At the LDA level, triclinic MgBiSbF₁₂ (P1) shows a conduction-band effective mass of 1.10 mₑ.
According to HISS, triclinic ZnGaAlS₃O (P1) has a conduction-band effective mass of 0.30 mₑ.